First-principles data

| crystal | symmetry | system | theory | remark | result |
|---|---|---|---|---|---|
| In3P2As | Imm2 | - | optB88-vdW | - | formation energy -0.23 eV per atom |
| RbBrF2 | P6_3/mmc | -1% biaxial strain in the (0001) plane | revTPSS | - | volume 27.9 Å³ per atom |
| BaCaIrAgN | Imma | +1% biaxial strain in the (001) plane, other dimensions held | PET-OMat-S (machine-learned potential) | without LO-TO splitting | highest zone-center phonon frequency 762 cm⁻¹ |
| Ga3B2P5 | Imm2 | - | PET-MAD-S 1.6+D3(BJ) (machine-learned potential) | without LO-TO splitting | highest zone-center phonon frequency 694 cm⁻¹ |